First-principles data

compound	system	method	remark	mean effective coordination number of Ti	mean bond length of Ti [Å]	mean Bader charge of Ti [e]	mean change in the bond vectors far from the dopants [Å]
free-standing (-111) slab of monoclinic (P21/c) ZrO2 with 6 cation layers	with 2 H2O taken up on each face, doped with 1 Ti for Zr per 44 Å² cell, dopants in the middle layers	r2SCAN+rVV10	not checked against measurements	5.4	1.996	2.33	0.02